[r2SCAN] low quartz (silica), Zr_Si–H_i complex, defect charge of -1: net Bader charge of one oxygen atom located 1.9 Å from the centre of the defect = -1.44 e, net Bader charge of one oxygen atom located 2.0 Å from the centre of the defect = -1.48 e, net Bader charge of one silicon atom located 2.2 Å from the centre of the defect = 3.19 e, net Bader charge of one oxygen atom located 2.6 Å from the centre of the defect = -1.47 e, Bader charge on a single O atom at 2.7 Å from the defect centre, the lower of 2 distinct values there = -1.62 e, q_Bader(O) for one atom 2.7 Å from the defect center (higher of 2 distinct values at this distance) = -1.47 e
[rev-vdW-DF2] Ta(CH3O)5 adsorbed on the Al-terminated Al3Ta(110) surface precovered with 17.2 Al atoms/nm², supercell area of 1.86 nm² (remark: this method missed its lab check on clean surfaces): adsorption energy E_ads (negative = bound) = -2.15 eV
[BEEF-vdW on rescaled rev-vdW-DF2 geometries] Al in place of one Si atom 5.4 Å below the Sc-terminated ScSi(010) surface, axes c < a < b (remark: the same calculation in rev-vdW-DF2 missed its lab check on pure metals; run without spin, though it may be magnetic): Al-for-Si substitution energy vs. solid aluminum and silicon = 0.87 eV
[PBE0-D3(BJ)//ωB97X-D3(BJ)] the gas-phase dissociative electron attachment e⁻ + AlH(NMe3) → Al(NMe3) + H⁻ (remark: not checked against measurements): thermodynamic threshold energy at 0 K = 2.34 eV